| crystal | symmetry | functional | remark | energy of mixing from Ba5Se4Te and Ba5S4Te in the I4/m structure [meV/atom] |
|---|---|---|---|---|
| Ba5Se3STe | Cm | PBE0 | doubtful: it includes the strain energy of another functional's geometry | 2.590 |